Calculated properties

- tetragonal CuMg$_{2}$GaS$_{4}$ in I$\bar{4}$2m: r²SCAN, without spin-orbit coupling, over all directions electron effective mass 0.26 m_e
- cubic La$_{3}$YO$_{6}$ in Ia$\bar{3}$: HSE06 with spin-orbit coupling where it matters, over all directions electron effective mass 0.63 m_e
- monoclinic BiInS in C2/m: r²SCAN, over all directions electron effective mass 0.16 m_e
- Bi2SnSe4 in R-3m: r²SCAN, over all directions electron effective mass 0.19 m_e
- TiSnO4 in Cmmm: HSE06 with spin-orbit coupling where it matters, over all directions electron effective mass 0.71 m_e
- Zn2GaPN4 in I-4: HSE06 with spin-orbit coupling where it matters, over all directions electron effective mass 0.32 m_e
- monoclinic PdSeO$_{4}$ in C2/c: r2SCAN electron effective mass 3.36 m_e
- monoclinic Sr$_{2}$SiS$_{4}$ in P2$_{1}$/m: r²SCAN, without spin-orbit coupling, over all directions electron effective mass 0.90 m_e
- monoclinic CuNbO$_{3}$ in C2/m: r²SCAN, without spin-orbit coupling, over all directions electron effective mass 3.72 m_e
- InAlN2 in Pna21: r2SCAN electron effective mass 0.23 m_e
- SrSnS3 in Pnma: r²SCAN, without spin-orbit coupling, over all directions electron effective mass 0.66 m_e
- rhombohedral MgZrO$_{3}$ in R$\bar{3}$: HSE06 with spin-orbit coupling where it matters, over all directions electron effective mass 3.20 m_e